Calculated properties

With r²SCAN, we obtain for LaNi2Cu (R-3m) a computed energy gap of 0.00 eV.
Calculations on CuAsO4 (C2/c) with r²SCAN yield a density-of-states mass of conduction electrons of 6.0 m₀, a Nc at room temperature of 3.7e+20 cm⁻³, a splitting between the lowest and second-lowest conduction bands of 0.08 eV, a mh of 4.2 m₀, a hole density-of-states effective mass of 5.5 m₀ and an effective density of states for holes at room temperature of 3.2e+20 cm⁻³.
Calculations on Pt₂AuGe₄ (C2/m) with r²SCAN yield an unscreened Drude plasma energy of 5.34 eV, a minimum Drude plasma frequency over polarization directions of 3.81 eV, a lowest bulk plasmon energy of 16.84 eV, a plasmonic figure of merit −ε′/ε″ at 633 nm of 0.38, a solar absorptance of an opaque sample of 35 % and a visible transmittance T_vis at a film thickness of 10 nm of 22 %.
With r²SCAN, we obtain for BaOsF6 (R-3) an effective density of states for holes at room temperature of 2e+21 cm⁻³ and an energy offset to the valence-band maximum of the other spin channel of 0.67 eV.
Calculations on BiTaF₈ (P2₁/m) with r²SCAN+rVV10 yield a 44 component of the elastic stiffness tensor in Voigt notation of 15.2 GPa, a 55 component of the elastic stiffness tensor in Voigt notation of 20.6 GPa, a 66 component of the elastic stiffness tensor in Voigt notation of 11.7 GPa, a 15 component of the elastic stiffness tensor in Voigt notation of 2.6 GPa, a 25 component of the elastic stiffness tensor in Voigt notation of -4.3 GPa and a 35 component of the elastic stiffness tensor in Voigt notation of 0.5 GPa.
With r²SCAN, we obtain for AgIn(BF₄)₂ (P-3) a 11 component of the elastic stiffness tensor in Voigt notation of 18.3 GPa, a 12 component of the elastic stiffness tensor in Voigt notation of 9.9 GPa, a 13 component of the elastic stiffness tensor in Voigt notation of 8.9 GPa, a 33 component of the elastic stiffness tensor in Voigt notation of 15.1 GPa, a 44 component of the elastic stiffness tensor in Voigt notation of 4.8 GPa and a 14 component of the elastic stiffness tensor in Voigt notation of 0.9 GPa.
With r²SCAN, we obtain for Hf₄Fe₃Ir (Pmmm) a 44 component of the elastic stiffness tensor in Voigt notation of 102 GPa, a 55 component of the elastic stiffness tensor in Voigt notation of 69.9 GPa and a 66 component of the elastic stiffness tensor in Voigt notation of 70.3 GPa.
With r²SCAN, we obtain for 193Ir Mössbauer spectroscopy of CoRh₂Ir (I4/mmm) an isomer shift at Ir nuclei with respect to a metallic Ir absorber of 0.73 mm/s.